{"compound": "slab model of the tetragonal HfO₂ (001) surface (P42/nmc, free-standing, 6 cation layers)", "system": "hkl for a 3.6 × 3.6 × 5.2 Å cell, ε_biax = +1.5%, bare", "method": "r2SCAN+rVV10", "remark": "not checked against measurements; it may have no barrier to the lower form; only metastable", "mean bond length in cation layer 1 (counted from the surface, mean of both faces) [Å]": 2.035, "mean bond length in cation layer 2 (counted from the surface, mean of both faces) [Å]": 2.097, "mean bond length in cation layer 3 (counted from the surface, mean of both faces) [Å]": 2.120}
{"compound": "substrate-free ZrO₂ film 8 cation layers thick, cut parallel to the (110) plane of the monoclinic P21/c crystal", "system": "each face with 1 extra O in peroxide form per 39 Å² surface cell", "method": "r2SCAN+rVV10", "remark": "not checked against measurements", "mean bond length in cation layer 1 (counted from the surface, mean of both faces) [Å]": 2.101, "mean bond length in cation layer 2 (counted from the surface, mean of both faces) [Å]": 2.157, "mean bond length in cation layer 3 (counted from the surface, mean of both faces) [Å]": 2.135, "mean bond length in cation layer 4 (counted from the surface, mean of both faces) [Å]": 2.138}